| Formula | Case | Method | Remark | Bond-averaged Cl-Hf ICOHP for added Cl atoms with Hf coordination number 2 [eV] | ICOBI-derived mean bond order of Cl–Hf bonds formed by added Cl having 2 Hf in the first coordination shell |
|---|---|---|---|---|---|
| initially clean m-HfO2(-111) after O → 2 Cl exchange at 3.1 O sites per nm² | cell area 1.31 nm² | r2SCAN+rVV10 | from a provisional projection | -3.17 | 0.48 |